gaseous TiH3, name: titanium trihydride
functional: ωB97X-D3(BJ)
distance from the titanium centre to a ligand hydrogen atom: 1.733 Å
θ(H–Ti–H): 120 deg

gas-phase ligand exchange between TiCl4 and AlH(CH3)2 to form TiHCl3 and Al(CH3)2Cl
functional: ωB97X-D3(BJ)
length of the new titanium–hydrogen bond in the first reaction product: 1.65 Å
Ti-H Mayer BO (bond formed, product 1): 0.97
Hirshfeld stockholder charge on the first product's titanium atom: 0.44 e
r_Al–Cl (new bond in product 2): 2.11 Å
Mayer bond order between the newly bonded Al and Cl atoms in the second product: 1.14
Hirshfeld charge on Al in the second product: 0.58 e

gas-phase ligand exchange between TiBr4 and Si2H6 to form TiHBr3 and SiH3SiH2Br
functional: ωB97X-D3(BJ)
length of the new titanium–hydrogen bond in the first reaction product: 1.65 Å
Ti-H Mayer BO (bond formed, product 1): 0.97
Hirshfeld stockholder charge on the first product's titanium atom: 0.34 e
r_Si–Br (new bond in product 2): 2.23 Å
Mayer bond order between the newly bonded Si and Br atoms in the second product: 1.11
q(Si) (Hirshfeld, reaction site, second product): 0.22 e

gaseous TiH2
functional: PBE0-D3(BJ)
Ti-L bond length (L bound through H): 1.756 Å
IAO net atomic charge on the central titanium atom: 0.82 e
net atomic charge of the central titanium atom by Bader partitioning: 1.18 e

gas-phase ligand exchange between Ti(CH3)Cl3 and Si2H6 to form TiH(CH3)Cl2 and SiH3SiH2Cl
functional: ωB97X-D3(BJ)
length of the new titanium–hydrogen bond in the first reaction product: 1.68 Å
Ti-H Mayer BO (bond formed, product 1): 0.97
Hirshfeld stockholder charge on the first product's titanium atom: 0.47 e
r_Si–Cl (new bond in product 2): 2.06 Å
Mayer bond order between the newly bonded Si and Cl atoms in the second product: 1.11
q(Si) (Hirshfeld, reaction site, second product): 0.25 e

gaseous TiH(NEtMe)3
functional: PBE0-D3(BJ)
Ti-L bond length (L bound through H): 1.743 Å
Ti-L bond length (L bound through N): 1.878 Å
IAO net atomic charge on the central titanium atom: 1.21 e
net atomic charge of the central titanium atom by Bader partitioning: 2.03 e

gas-phase ligand exchange Ti(N(CH3)2)2Cl2 + AlH3 → TiH(N(CH3)2)Cl2 + AlH2(N(CH3)2)
functional: ωB97X-D3(BJ)
length of the new titanium–hydrogen bond in the first reaction product: 1.67 Å
Ti-H Mayer BO (bond formed, product 1): 0.95
Hirshfeld stockholder charge on the first product's titanium atom: 0.43 e
r_Al–N (new bond in product 2): 1.77 Å
Mayer bond order between the newly bonded Al and N atoms in the second product: 1.20
Hirshfeld charge on Al in the second product: 0.49 e